Calculated properties

Calculations on an ordered monolayer of the carboxylic acid C5H10O2 (R-COOH → RCOO* + ½ H2, R = butyl) on adsorbate-free Mo(110) surface (4.09 molecules per nm², 2 per cell) with rev-vdW-DF2 (remark: not checked against measurements; a carboxylate has bent over, and binds through its carbon too) yield an energy of reaction per attached molecule starting from the unfunctionalised substrate and the gas (negative if downhill) of -2.57 eV and a reaction energy per unit area relative to the uncoated surface and gas-phase molecules (negative = favorable) of -10.5 eV/nm². With optB88-vdW on rev-vdW-DF2 geometries, we obtain for an ordered monolayer of the amine C12H27N (R-NH2 → RNH2*, R = dodecyl) on bare Cu2O(111) (4.84 molecules per nm², 3 per cell) (remark: not checked against measurements; a non-stoichiometric surface may be more stable; not every molecule is bonded to the surface; includes a rearrangement of the surface) an energy of reaction per attached molecule starting from the unfunctionalised substrate and the gas (negative if downhill) of -2.66 eV.